First-principles data

Crystal & Space group & Theory & Mean atomic volume [Å³/atom] \\
\hline
CaLaLiSSe2 & No. 63 & PET-MAD-S 1.6 (machine-learned potential) & 25 \\